| compound | space group | system | method | remark | result |
|---|---|---|---|---|---|
| free-standing HfO₂ slab (parent phase: polar orthorhombic Pca21, orientation: (001), cation layers: 6) | - | polar direction [001], 1×2 periodicity, adsorbed F⁻ (positive face) and F substituting for lattice O (negative face), each at 1 per 52 Å² cell | r2SCAN+rVV10 | not checked against measurements | normalised mid-film polar displacement δ/δ_bulk along the bulk displacement direction 56 %; magnitude of the cation off-centring relative to the anions, parallel to the surface, at the centre of the film 0.062 angstrom; mid-film polar displacement δz (cations relative to anions, z toward the positive face) 0.162 angstrom |
| cubic MgO | Fm3̄m, cubic | lithium substituting for magnesium paired with a hydrogen interstitial defect, charge 0, Cs symmetry, local vibrational mode: the highest of 2, mainly a stretch of O-H | PBEsol at r2SCAN's lattice | rough, as the stretch pulls hard on its neighbours | harmonic wavenumber ν̃ 3217 cm-1 |
| reaction C2* → 2 C* on Al/Co-terminated CoAl(110) precovered with 6.6 AlCl per nm² | - | surface cell area 0.91 nm² | RPBE//rev-vdW-DF2 | not checked against measurements | ΔEr (each adsorbed species calculated separately) 0.08 eV |
| rutile GeO₂ | - | silver substituting for germanium, spin magnetic moments of 2 and 1 μB in charge states -1 and -2, respectively | HISS | - | mass-weighted displacement ΔQ between charge states -1 and -2 1.27 amu^½ Å; peak atomic displacement for the -1/-2 charge-state pair 0.14 angstrom |